Computed values

compound & case & theory & remark & lg of the substrate-to-substrate uptake rate ratio, Ru(0001) divided by SiOCH, T = 150 °C & lg of the substrate-to-substrate uptake rate ratio, Ru(0001) divided by SiOCH, T = 250 °C & lg of the substrate-to-substrate uptake rate ratio, Ru(0001) divided by SiOCH, T = 350 °C \\
\hline
bare Ru(0001) versus methylated amorphous SiO2 (a model of SiOCH), with 2.8 Si-CH3 and 1.4 OH per nm² & initial uptake of dicarbonyl(cyclopentadienyl)(ethyl)ruthenium after the inhibitor aniline (100 Pa; a layer with a one-molecule gap in each cell wherever it stays), precursor at 10 Pa & transition-state theory on optB88-vdW//r2SCAN+rVV10 (no better than guessing on published processes) & r2SCAN+rVV10 missed its lab check on sticking probabilities; first steps on ideal surfaces, not a film's selectivity; one patch of a glass that a learned potential made; the slab may have a lower form; this approach missed its lab check on selectivity; uptake on Ru(0001) may be too high; uptake on SiOCH is rough & 11.5 & 9.4 & 8.1 \\